Relaxed structures from a DFT study of AlH2(N(CH3)2) adsorbed on Al/Cu-terminated θ-CuAl2(101)

They can include metastable forms and reference structures, such as a clean host or a free molecule. Learned potentials proposed many of the starting structures, and made any amorphous part.

A slab (Al49C2Cu24H8N), relaxed in rev-vdW-DF2 with the first 30 atoms held:
84
Lattice="12.0884 0 0 -3.0221 11.6434 0 0 0 22.5" pbc="T T F"
Al 3.979 2.763 6
Al 10.023 2.763 6
Al 0.957 6.644 6
Al 7.001 6.644 6
Al -2.065 10.525 6
Al 3.979 10.525 6
Cu 0 1.254 6.348
Cu 6.044 1.254 6.348
Cu 3.022 5.135 6.348
Cu 9.066 5.135 6.348
Cu 0 9.016 6.348
Cu 6.044 9.016 6.348
Al 0.957 3.626 6.696
Al 7.001 3.626 6.696
Al 3.979 7.507 6.696
Al 10.023 7.507 6.696
Al 0.957 11.388 6.696
Al 7.001 11.388 6.696
Al 2.065 1.235 7.896
Al 8.11 1.235 7.896
Al -0.957 5.116 7.896
Al 5.088 5.116 7.896
Al 2.065 8.997 7.896
Al 8.11 8.997 7.896
Cu 3.022 3.607 8.244
Cu 9.066 3.607 8.244
Cu 0 7.488 8.244
Cu 6.044 7.488 8.244
Cu 3.022 11.369 8.244
Cu 9.066 11.369 8.244
Al 5.064 2.071 8.587
Al 11.093 2.077 8.591
Al 2.048 5.963 8.598
Al 8.096 5.972 8.582
Al -0.977 9.842 8.585
Al 5.061 9.84 8.573
Al 0.948 3.562 9.745
Al 6.985 3.61 9.711
Al 10.034 7.449 9.739
Al 7.018 11.307 9.709
Al 4.005 7.459 9.757
Al 0.965 11.321 9.761
Cu 2.98 2.031 10.137
Cu -0.034 5.909 10.128
Cu 6.047 5.937 10.149
Cu 3.002 9.79 10.149
Cu 9.052 9.791 10.14
Cu 9.027 2.069 10.186
Al 0.967 0.469 10.503
Al 7.006 0.458 10.518
Al 3.926 4.395 10.459
Al 0.961 8.243 10.502
Al 7.036 8.203 10.546
Al 9.916 4.438 10.585
Al 5.007 1.982 11.603
Al 11.103 1.989 11.585
Al 5.05 9.713 11.633
Al 1.973 5.88 11.676
Al -0.999 9.751 11.654
Cu 9.114 0.362 11.938
Cu 5.93 4.28 11.938
Al 8.01 5.882 11.937
Cu 3.034 0.418 12.036
Cu -0.004 4.3 12.018
Cu 3.038 8.171 12.041
Cu 9.106 8.189 12.03
Al 1.646 2.512 12.337
Al 7.681 2.554 12.268
Al 4.64 6.348 12.34
Al -1.28 6.468 12.313
Al 7.715 10.25 12.342
Al 1.653 10.264 12.344
H 8.021 5.695 13.778
N 7.877 2.853 14.207
H 9.805 3.758 14.157
Al 6.817 4.541 14.158
H 6.123 1.708 14.623
H 9.798 2.057 14.702
C 9.247 3.014 14.745
H 7.661 0.843 14.909
C 7.155 1.82 14.994
H 6.193 4.815 15.598
H 9.207 3.349 15.796
H 7.113 2.111 16.057

A slab (Al49C2Cu24H8N), relaxed in rev-vdW-DF2 with the first 30 atoms held:
84
Lattice="12.0884 0 0 -3.0221 11.6434 0 0 0 22.5" pbc="T T F"
Al 3.979 2.763 6
Al 10.023 2.763 6
Al 0.957 6.644 6
Al 7.001 6.644 6
Al -2.065 10.525 6
Al 3.979 10.525 6
Cu 0 1.254 6.348
Cu 6.044 1.254 6.348
Cu 3.022 5.135 6.348
Cu 9.066 5.135 6.348
Cu 0 9.016 6.348
Cu 6.044 9.016 6.348
Al 0.957 3.626 6.696
Al 7.001 3.626 6.696
Al 3.979 7.507 6.696
Al 10.023 7.507 6.696
Al 0.957 11.388 6.696
Al 7.001 11.388 6.696
Al 2.065 1.235 7.896
Al 8.11 1.235 7.896
Al -0.957 5.116 7.896
Al 5.088 5.116 7.896
Al 2.065 8.997 7.896
Al 8.11 8.997 7.896
Cu 3.022 3.607 8.244
Cu 9.066 3.607 8.244
Cu 0 7.488 8.244
Cu 6.044 7.488 8.244
Cu 3.022 11.369 8.244
Cu 9.066 11.369 8.244
Al 5.056 2.079 8.598
Al 11.107 2.074 8.587
Al 2.054 5.977 8.572
Al 8.094 5.962 8.587
Al -0.987 9.835 8.573
Al 5.061 9.841 8.58
Al 0.943 3.612 9.7
Al 10.031 7.463 9.738
Al 0.973 11.299 9.7
Al 7.002 11.319 9.748
Al 7.018 3.557 9.755
Al 3.994 7.446 9.756
Cu -0.028 5.942 10.115
Cu 6.033 5.915 10.14
Cu 3.005 9.787 10.142
Cu 2.972 2.044 10.171
Cu 9.077 2.037 10.193
Cu 9.042 9.803 10.151
Al 6.991 0.473 10.495
Al 3.983 4.38 10.5
Al 10.039 4.358 10.491
Al 0.964 8.245 10.498
Al 7.018 8.235 10.498
Al 0.857 0.507 10.589
Al 5.037 1.99 11.616
Al 2.017 5.877 11.633
Al 8.061 5.856 11.648
Al -1.002 9.723 11.62
Al 5.021 9.706 11.653
Cu 3.076 0.348 11.915
Al 10.985 2.006 11.884
Cu 9.016 0.359 12.017
Cu 6.053 4.299 12.025
Cu 0.025 4.382 11.961
Cu 3.031 8.162 12.033
Cu 9.088 8.165 12.033
Al 1.662 2.543 12.25
Al 7.669 2.49 12.333
Al -1.368 6.373 12.332
Al 4.692 6.395 12.335
Al 1.665 10.236 12.346
Al 7.667 10.235 12.335
H 10.874 2.077 13.701
Al -0.229 3.427 14.144
N 1.507 2.465 14.218
H 0.679 0.51 14.37
H 2.614 4.278 14.414
H 2.408 0.617 14.808
H 3.539 2.799 14.802
C 1.435 1.135 14.867
C 2.551 3.283 14.884
H -0.67 3.966 15.577
H 1.159 1.248 15.93
H 2.311 3.416 15.952

A slab (Al49C2Cu24H8N), relaxed in rev-vdW-DF2 with the first 30 atoms held:
84
Lattice="12.0884 0 0 -3.0221 11.6434 0 0 0 22.5" pbc="T T F"
Al 3.979 2.763 6
Al 10.023 2.763 6
Al 0.957 6.644 6
Al 7.001 6.644 6
Al -2.065 10.525 6
Al 3.979 10.525 6
Cu 0 1.254 6.348
Cu 6.044 1.254 6.348
Cu 3.022 5.135 6.348
Cu 9.066 5.135 6.348
Cu 0 9.016 6.348
Cu 6.044 9.016 6.348
Al 0.957 3.626 6.696
Al 7.001 3.626 6.696
Al 3.979 7.507 6.696
Al 10.023 7.507 6.696
Al 0.957 11.388 6.696
Al 7.001 11.388 6.696
Al 2.065 1.235 7.896
Al 8.11 1.235 7.896
Al -0.957 5.116 7.896
Al 5.088 5.116 7.896
Al 2.065 8.997 7.896
Al 8.11 8.997 7.896
Cu 3.022 3.607 8.244
Cu 9.066 3.607 8.244
Cu 0 7.488 8.244
Cu 6.044 7.488 8.244
Cu 3.022 11.369 8.244
Cu 9.066 11.369 8.244
Al 5.045 2.065 8.56
Al 11.114 2.085 8.583
Al 2.059 5.961 8.621
Al 8.078 5.963 8.591
Al -0.978 9.837 8.584
Al 5.076 9.849 8.589
Al 7.003 3.554 9.683
Al 10.024 7.448 9.733
Al 0.953 3.565 9.755
Al 4.009 7.474 9.755
Al 0.961 11.324 9.754
Al 7.016 11.328 9.758
Cu 2.975 2.026 10.138
Cu 9.059 2.045 10.137
Cu -0.039 5.914 10.136
Cu 2.997 9.8 10.124
Cu 9.048 9.802 10.135
Cu 6.043 5.939 10.227
Al 7.03 0.443 10.495
Al 0.94 0.486 10.509
Al 3.935 4.358 10.502
Al 7.028 8.225 10.546
Al 0.952 8.267 10.482
Al 9.93 4.423 10.578
Al 5.003 1.9 11.595
Al 11.073 2.007 11.643
Al 5.03 9.73 11.65
Al -1.001 9.757 11.65
Al 1.981 5.906 11.659
Cu 6.012 4.158 11.887
Al 8.03 5.901 11.884
Cu 3.012 0.405 12.036
Cu 9.081 0.41 12.029
Cu 0.002 4.31 12.027
Cu 3.018 8.197 11.995
Cu 9.113 8.214 12.024
Al 1.629 2.5 12.338
Al 7.693 2.478 12.277
Al -1.294 6.467 12.322
Al 1.667 10.279 12.343
Al 7.707 10.279 12.332
Al 4.621 6.369 12.36
H 7.82 5.98 13.692
Al 6.584 4.891 14.118
N 5.091 6.168 14.279
H 6.311 7.91 14.405
H 3.678 4.592 14.544
C 5.479 7.436 14.945
C 3.961 5.546 15.017
H 3.08 6.21 15.012
H 4.628 8.14 14.962
H 6.884 4.197 15.52
H 5.796 7.238 15.984
H 4.252 5.347 16.062

A slab (Al49C2Cu24H8N), relaxed in rev-vdW-DF2 with the first 30 atoms held:
84
Lattice="12.0884 0 0 -3.0221 11.6434 0 0 0 22.5" pbc="T T F"
Al 3.979 2.763 6
Al 10.023 2.763 6
Al 0.957 6.644 6
Al 7.001 6.644 6
Al -2.065 10.525 6
Al 3.979 10.525 6
Cu 0 1.254 6.348
Cu 6.044 1.254 6.348
Cu 3.022 5.135 6.348
Cu 9.066 5.135 6.348
Cu 0 9.016 6.348
Cu 6.044 9.016 6.348
Al 0.957 3.626 6.696
Al 7.001 3.626 6.696
Al 3.979 7.507 6.696
Al 10.023 7.507 6.696
Al 0.957 11.388 6.696
Al 7.001 11.388 6.696
Al 2.065 1.235 7.896
Al 8.11 1.235 7.896
Al -0.957 5.116 7.896
Al 5.088 5.116 7.896
Al 2.065 8.997 7.896
Al 8.11 8.997 7.896
Cu 3.022 3.607 8.244
Cu 9.066 3.607 8.244
Cu 0 7.488 8.244
Cu 6.044 7.488 8.244
Cu 3.022 11.369 8.244
Cu 9.066 11.369 8.244
Al 5.074 2.091 8.582
Al 11.109 2.085 8.583
Al 8.097 5.948 8.608
Al 2.027 5.955 8.59
Al 5.057 9.841 8.586
Al -0.965 9.858 8.59
Al 0.977 3.566 9.721
Al 3.97 7.457 9.735
Al 10.008 7.462 9.724
Al 6.997 11.339 9.744
Al 7.009 3.562 9.764
Al 0.981 11.347 9.752
Cu 9.043 2.04 10.138
Cu 6.042 5.928 10.128
Cu 9.029 9.826 10.119
Cu 3.015 2.046 10.152
Cu 2.997 9.805 10.153
Cu 0.001 5.954 10.262
Al 0.965 0.514 10.481
Al 6.985 0.507 10.514
Al 9.995 4.408 10.532
Al 0.997 8.247 10.469
Al 7.001 8.276 10.496
Al 3.981 4.399 10.553
Al 5.056 2.029 11.643
Al -1.026 9.8 11.589
Al 11.056 1.938 11.658
Al 8.135 5.951 11.705
Al 5.036 9.764 11.652
Al 2.071 5.784 11.773
Cu -0.024 4.207 11.943
Cu 3.068 0.413 12.027
Cu 9.055 0.42 12.03
Cu 6.102 4.352 12.04
Cu 9.058 8.24 11.998
Cu 3.034 8.214 12.059
Al 1.647 2.47 12.343
Al 7.727 2.545 12.341
Al 4.858 6.567 12.288
Al -0.943 7.052 12.345
Al 7.71 10.313 12.35
Al 1.661 10.242 12.354
H 1.881 5.71 13.52
Al 1.804 7.381 13.998
N -0.172 7.209 14.164
H -0.18 5.079 14.402
H -0.447 9.316 14.412
C -0.494 5.982 14.95
C -0.707 8.375 14.92
H -1.806 8.322 15.001
H 10.508 5.921 15.135
H 2.356 7.502 15.492
H 0.029 6 15.921
H -0.273 8.392 15.934

A slab (Al49C2Cu24H8N), relaxed in rev-vdW-DF2 with the first 30 atoms held:
84
Lattice="12.0884 0 0 -3.0221 11.6434 0 0 0 22.5" pbc="T T F"
Al 3.979 2.763 6
Al 10.023 2.763 6
Al 0.957 6.644 6
Al 7.001 6.644 6
Al -2.065 10.525 6
Al 3.979 10.525 6
Cu 0 1.254 6.348
Cu 6.044 1.254 6.348
Cu 3.022 5.135 6.348
Cu 9.066 5.135 6.348
Cu 0 9.016 6.348
Cu 6.044 9.016 6.348
Al 0.957 3.626 6.696
Al 7.001 3.626 6.696
Al 3.979 7.507 6.696
Al 10.023 7.507 6.696
Al 0.957 11.388 6.696
Al 7.001 11.388 6.696
Al 2.065 1.235 7.896
Al 8.11 1.235 7.896
Al -0.957 5.116 7.896
Al 5.088 5.116 7.896
Al 2.065 8.997 7.896
Al 8.11 8.997 7.896
Cu 3.022 3.607 8.244
Cu 9.066 3.607 8.244
Cu 0 7.488 8.244
Cu 6.044 7.488 8.244
Cu 3.022 11.369 8.244
Cu 9.066 11.369 8.244
Al 5.061 2.08 8.576
Al 11.132 2.103 8.57
Al 2.048 5.975 8.572
Al 8.077 5.951 8.571
Al -0.992 9.839 8.582
Al 5.09 9.848 8.611
Al 6.996 3.564 9.746
Al 10.054 7.416 9.702
Al 0.995 3.575 9.758
Al 3.988 7.435 9.767
Al 0.963 11.321 9.751
Al 7.018 11.367 9.759
Cu 9.011 2.046 10.107
Cu 0 5.897 10.149
Cu 3.017 2.032 10.151
Cu 6.021 5.905 10.153
Cu 3.014 9.809 10.15
Cu 9.032 9.816 10.198
Al 0.965 0.505 10.485
Al 7.021 0.502 10.514
Al 3.978 4.353 10.522
Al 10.033 4.384 10.472
Al 1 8.223 10.496
Al 7.011 8.199 10.507
Al 11.025 2.039 11.498
Al -0.968 9.726 11.566
Al 5.041 9.792 11.632
Al 5.029 1.971 11.655
Al 8.067 5.817 11.651
Al 2.022 5.872 11.654
Cu 9.138 8.077 11.918
Cu 3.025 0.419 12.021
Cu 0.07 4.241 12.025
Cu 6.058 4.286 12.045
Cu 3.059 8.192 12.04
Cu 9.148 0.485 12.064
Al 7.695 2.498 12.345
Al -1.33 6.321 12.35
Al 7.655 10.162 12.313
Al 1.652 10.273 12.34
Al 4.67 6.372 12.351
Al 1.334 2.18 12.676
H 0.355 1.207 13.905
Al 10.755 0.783 14.047
H -1.963 10.505 14.231
N 7.995 10.457 14.233
H 5.924 10.189 14.675
C 9.301 10.08 14.821
H 9.416 8.983 14.85
H 6.955 8.777 15.056
C 6.906 9.879 15.064
H 10.256 1.415 15.426
H -2.712 10.472 15.851
H 6.996 10.232 16.104
